Computed values

r2SCAN+rVV10 predicts that Nb4MnCrB4 [P4/m] has a density of states N(E) averaged over approximately E_F ± 0.2 eV of 0.333 states/eV per atom.
TASK predicts that Pu [Fddd] ((010) biaxial strain, ε = +1.2%) has a density of states N(E) averaged over approximately E_F ± 0.2 eV of 1.951 states/eV per atom and a mean carrier speed at the Fermi energy of 2.625 10⁵ m/s.
r2SCAN predicts that CePt [Cmcm] (+2.4% uniaxial strain parallel to [100]) has a density of states N(E) averaged over approximately E_F ± 0.2 eV of 2.733 states/eV per atom, a mean carrier speed at the Fermi energy of 1.413 10⁵ m/s, a spin polarization near the Fermi level of 69.56 % and a largest local spin magnetic moment μ_spin of 0.704 Bohr magnetons.
LAK predicts that Ti2VSi3 [Amm2] ((010) biaxial strain, ε = +1%) has a density of states N(E) averaged over approximately E_F ± 0.2 eV of 0.497 states/eV per atom.
SCAN+rVV10 gives MgTaCoAu [P4mm] a density of states N(E) averaged over approximately E_F ± 0.2 eV of 0.739 states/eV per atom and a mean carrier speed at the Fermi energy of 3.451 10⁵ m/s.
r2SCAN gives Y5CSe4 [I4/m] a density of states N(E) averaged over approximately E_F ± 0.2 eV of 0.436 states/eV per atom, a modulus of rigidity (Hill average) of 50.16 GPa, a VRH Young's modulus of 125.1 GPa, a Voigt-Reuss-Hill Poisson ratio ν_VRH of 0.247, a longitudinal acoustic velocity (polycrystalline average) of 5.130 km/s and a v_t (polycrystal) of 2.973 km/s.
PBEsol+SOC predicts that Fe4CoSn2 [R-3m] has a density of states N(E) averaged over approximately E_F ± 0.2 eV of 0.635 states/eV per atom, a largest local spin magnetic moment μ_spin of 2.578 Bohr magnetons and a largest magnitude of the atomic orbital moment μ_L of 0.066 Bohr magnetons.
rVV10 predicts that Nb2MoGe2Si4 [C2] (at 6 gigapascals) has a density of states N(E) averaged over approximately E_F ± 0.2 eV of 0.352 states/eV per atom.
OFR2 predicts that Ba3LaZn4 [P4/mmm] has a density of states N(E) averaged over approximately E_F ± 0.2 eV of 0.840 states/eV per atom.
LDA predicts that Ti2Se5S [Pm] has a density of states N(E) averaged over approximately E_F ± 0.2 eV of 0.153 states/eV per atom.
r2SCAN predicts that MnAu2Ag6 [P-1] (+2% uniaxial strain parallel to [100]) has a density of states N(E) averaged over approximately E_F ± 0.2 eV of 0.298 states/eV per atom, a spin polarization near the Fermi level of -13.47 % and a largest local spin magnetic moment μ_spin of 4.140 Bohr magnetons.
AM05 gives MoFeCo4Al2 [R-3m] a density of states N(E) averaged over approximately E_F ± 0.2 eV of 0.754 states/eV per atom, a spin polarization near the Fermi level of 0.23 % and a largest local spin magnetic moment μ_spin of 2.808 Bohr magnetons.
rev-vdW-DF2 gives Al3SbSeS2 [Cm] (at the lattice parameters of Al3AsSeS2) a density of states N(E) averaged over approximately E_F ± 0.2 eV of 0.433 states/eV per atom.
vdW-DF2 predicts that Cs2VCl5Br [I4mm] (remark: doubtful: the average over energy may be far from the value at the Fermi level itself, and can even change the other way) has a density of states N(E) averaged over approximately E_F ± 0.2 eV of 0.810 states/eV per atom.
HSE06 gives ZrTiPd2 [P4/mmm] a density of states N(E) averaged over approximately E_F ± 0.2 eV of 0.614 states/eV per atom and a mean carrier speed at the Fermi energy of 5.121 10⁵ m/s.
PBEsol+SOC gives Cr2AlC [R3m] a density of states N(E) averaged over approximately E_F ± 0.2 eV of 0.857 states/eV per atom.